Computed values

We ran DFT-r2SCAN on Al_Hg in HgCdTe2 (space group R3m) (1 in 7) (remark: doubtful: it includes the strain energy of another functional's geometry) and found that its substitution energy is -0.23 eV. We ran HSE06@PBE on a two-dimensional (2D) nanosheet of Ge2SSe (space group P21/m) (1 layer) and found that its electron affinity χ is 3.13 eV. When TiWO4 (space group Cmmm) is calculated with DFT (LDA) (remark: doubtful: it includes the strain energy of another functional's geometry), the heat of formation is -2.81 eV/atom. When LaGaTe3 (space group P3m1) is calculated with vdW-DF2, the volume per atom is 40.7 Å3/atom.